DFT results

formula	space group	method	theoretical E_g [eV]
Zn3GaAl	C2/m	r²SCAN	0.0